Calculated properties

Crystal & Space group & Method & Calculated E_gap [eV] \\
\hline
cubic CdPb3Se4 & Pm-3m & SCAN & 0.00 \\